Simulation summary

Crystal & Space group & Case & Method & Remark & Result \\
\hline
Si7C3 & I-4m2 & neutral C vacancy (site 2 of 2), 50-atom cell, C-rich & DFT (r2SCAN) & - & formation enthalpy 4.02 eV \\
tetragonal SrTiO3 & - & Br_O defect (6-fold site), 1 in every 24 substituted & BLYP & doubtful & total spin magnetic moment of the cell 0.230 μ_B; largest local magnetic moment (spin contribution) 0.035 μ_B \\
BaOsF6 & R-3m & - & SevenNet-l3i5+D3(BJ) (machine-learned potential) & - & K0 49 GPa \\
TiSi2 & P3_212 & Bi_Si defect, 1 in every 18 substituted & r2SCAN+SOC & - & mean density of states in a window of roughly ±0.4 eV centred on EF 0.369 states/eV per atom \\
Hf2VN3 & P-3m1 & Vac_V (q = 0) defect, vs. pure elements, 24 atoms/cell & DFT (r2SCAN) & doubtful & formation enthalpy -0.12 eV \\
Cs2PdH2 & I4/mmm & neutral Pd vacancy, 25-atom cell, from the pure elements & DFT-PBEsol & - & formation enthalpy 0.85 eV \\
BaSr3Bi2S & I4mm & - & r2SCAN+SOC & - & volume per atom 39.2 Å3/atom \\
Ni4Co8Pd3Pt & P3m1 & - & HSE12s & - & computed bandgap 0.00 eV \\
Nb3WMo2 & - & (001) film, about 14 Å thick ({110} on the underlying cubic axes), with Co for the outermost Mo & DFT (r2SCAN) & doubtful & mean density of states in a window of roughly ±0.2 eV centred on EF 0.780 states/eV per atom \\
In2Ga4Te3SSe2 & Cm & - & rev-vdW-DF2 & - & harmonic mean of the directional hole effective masses 0.705 mₑ; mixing enthalpy with respect to Cm InGa2Te2Se and Cm InGa2S2Se 14.26 meV/atom \\
NiPd5Si3 & Amm2 & - & MACE-MPA-0 (machine-learned potential) & - & formation energy per atom -0.62 eV per atom \\
MnHfAs2 & P-3m1 & Si_As defect (next to 3 Hf and 3 Mn), 1 in every 16 substituted & DFT (r2SCAN) & - & a-axis lattice constant 3.755 angstrom; lattice parameter c 12.39 angstrom; doped-site bond distance d_avg, averaged over the 6 nearest neighbours 2.644 angstrom; relative change in mean atomic volume -0.456 % \\
WCo4Al & P-3m1 & (10-10) surface, 12.0 Å film & DFT (r2SCAN) & - & mean density of states in a window of roughly ±0.2 eV centred on EF 0.834 states/eV per atom; spin polarization near the Fermi level -35.77 %; largest local magnetic moment (spin contribution) 1.975 μ_B \\
LaScSe2 & R-3m & - & DFT-PBEsol & - & volume per atom 23.2 Å3/atom \\
Be12Au & I4/mmm & neutral H interstitial, 52-atom cell, Au-rich & DFT-PBEsol & - & formation enthalpy 1.08 eV \\
Hf2Pt2InSb & I-42d & - & DFT-PBEsol & - & formation energy per atom -0.91 eV per atom \\